Simulation summary

When an O atom (bonded to 1 In and 2 Ga; 2.91 Å from the defect) at an O vacancy holding one H (charge +1; as H on metal; the missing O was bonded to 1 Ga and 2 Zn; nearest metals Ga at 1.9 Å, Zn at 2.1 Å, Zn at 2.2 Å, Zn at 3.0 Å and Ga at 3.0 Å) in InGaZnO4 (amorphous, low density, 5.24 g/cm³) is calculated with DFT-r2SCAN (remark: not checked against measurements; a learned potential made the glass; includes a lasting rearrangement of the glass; without the cell's charged background, about 0.2 eV higher per unit of positive charge; with the core hole its sign may differ), the O 1s XPS binding energy shift (initial-state approximation) referenced to the mean of all O sites in the defect-free film is 0.65 eV and the initial-state chemical shift of the O 1s XPS binding energy from the same atom's defect-free value is 0.31 eV.
When an O atom (bonded to 3 In and 1 Ga; 2.86 Å from the defect) at an O vacancy holding one H (charge +1; as H on metal; the missing O was bonded to 3 In; nearest metals In at 2.1 Å, In at 2.1 Å, In at 2.1 Å, Ga at 3.5 Å and In at 3.8 Å) in In-Ga-Zn oxide (amorphous, 3:1:1 metal atomic ratio) is calculated with DFT-r2SCAN (remark: not checked against measurements; a learned potential made the glass; without the cell's charged background, about 0.2 eV higher per unit of positive charge; with the core hole its sign may differ), the O 1s XPS binding energy shift (initial-state approximation) referenced to the mean of all O sites in the defect-free film is 0.55 eV and the initial-state chemical shift of the O 1s XPS binding energy from the same atom's defect-free value is 0.14 eV.
We ran DFT-r2SCAN on an O atom (bonded to 3 In and 1 Zn; 3.06 Å from the defect) at an O vacancy holding two H (charge 0; as two H on metals; the missing O was bonded to 2 In, 1 Ga and 1 Zn; nearest metals In at 2.1 Å, In at 2.1 Å, Ga at 2.3 Å, Zn at 2.8 Å and Ga at 3.3 Å) in In-Ga-Zn oxide (amorphous, 3:1:2 metal atomic ratio) (remark: not checked against measurements; a learned potential made the glass; includes a lasting rearrangement of the glass; with the core hole its sign may differ) and found that its O 1s XPS binding energy shift (initial-state approximation) referenced to the mean of all O sites in the defect-free film is -0.11 eV and its initial-state chemical shift of the O 1s XPS binding energy from the same atom's defect-free value is 0.01 eV.
When an O atom (bonded to 2 Ga and 1 Zn; 2.53 Å from the defect) at interstitial H (charge +1; as a hydroxyl; nearest metals Ga at 2.4 Å, Zn at 2.5 Å, Zn at 2.5 Å, Ga at 2.7 Å and Ga at 2.8 Å) in amorphous Ga-Zn mixed oxide with a molar Ga-to-Zn ratio of 2:1 is calculated with DFT-r2SCAN (remark: not checked against measurements; a learned potential made the glass; without the cell's charged background, about 0.2 eV higher per unit of positive charge; with the core hole its sign may differ), the O 1s XPS binding energy shift (initial-state approximation) referenced to the mean of all O sites in the defect-free film is 0.19 eV and the initial-state chemical shift of the O 1s XPS binding energy from the same atom's defect-free value is 0.19 eV.